Compound  Symmetry  System  Method  off-center displacement of O [angstrom]
NiAl  Pm-3m  H-O pair (interstitial H and O off-centre on a vacant Ni site), CsCl type structure, 108-site supercell, 2.09 Å apart, sharing no host neighbours, H beside 1 Ni, O beside 4 Al and 1 Ni  DFT (r2SCAN)  1.23